Simulation summary

## InS, P substituting for S in a sheet, 12.5% P
DFT (PBEsol) results
height between the outermost atoms: 5.093 Å
mean distance from the doped site to its 3 nearest neighbours: 2.483 Å
change in area per atom: 2.879 %

## GaSe, neutral Ga vacancy in a sheet, 36-atom cell
DFT (PBEsol) results
height between the outermost atoms: 4.862 Å
mean outward shift of the defect site's first shell of neighbours: -0.640 Å
largest shift of a host atom: 1.186 Å

## PbGeS3, neutral Pb vacancy in a sheet, 20-atom cell
DFT (PBEsol) results
height between the outermost atoms: 7.302 Å
mean outward shift of the defect site's first shell of neighbours: -0.024 Å
largest shift of a host atom: 0.996 Å

## Bi3SbSe3Te3, neutral Te monovacancy (V_Te) (next to 3 Bi) in a sheet, 20-atom cell
DFT (PBE) results
height between the outermost atoms: 7.607 Å
mean outward shift of the defect site's first shell of neighbours: -0.059 Å
largest shift of a host atom: 0.144 Å

## pyrochroite H2MnO2 (space group #164), two-dimensional crystal, 3 layers
rev-vdW-DF2 results
remark: not the ground state
height between the outermost atoms: 13.38 Å
mean spacing of the layers: 4.646 Å

## Sb2S3, substitutional I impurity at the S site (I_S) (6-fold site) in a sheet, under -0.5% of biaxial strain in its plane, 8.33% I
DFT (PBEsol) results
height between the outermost atoms: 7.334 Å
mean distance from the doped site to its 6 nearest neighbours: 3.153 Å
change in area per atom: 0.000 %

## C, substitutional Si (Si_C) in a sheet, 3.12% Si
DFT (PBE) results
height between the outermost atoms: 1.308 Å
mean distance from the doped site to its 3 nearest neighbours: 1.769 Å
change in area per atom: 1.470 %

## MoTe2, substitutional As impurity at the Te site (As_Te) in a sheet, 12.5% As
DFT (PBE) results
height between the outermost atoms: 3.744 Å

## CaH2O2, substitutional F impurity at the O site (F_O) in a sheet, 12.5% F
DFT (PBE) results
height between the outermost atoms: 6.017 Å
mean distance from the doped site to its nearest neighbour: 2.324 Å
change in area per atom: -0.434 %

## Ge3Si3P4As2, substitutional S impurity at the As site (S_As) (next to 2 Ge and 1 Si) in a sheet, 16.7% S
DFT (PBEsol) results
height between the outermost atoms: 5.087 Å
mean distance from the doped site to its 3 nearest neighbours: 2.329 Å

## As2Se3, neutral Se-on-As antisite in a sheet, 30-atom cell
DFT (PBEsol) results
height between the outermost atoms: 3.340 Å
mean outward shift of the defect site's first shell of neighbours: 0.098 Å
largest shift of a host atom: 0.343 Å

## BiSbTe3, neutral Sb monovacancy (V_Sb) in a sheet, 20-atom cell
DFT (PBEsol) results
remark: doubtful: the cell, or its vacuum, may be too small for this result
height between the outermost atoms: 7.721 Å
mean outward shift of the defect site's first shell of neighbours: 0.199 Å
largest shift of a host atom: 0.848 Å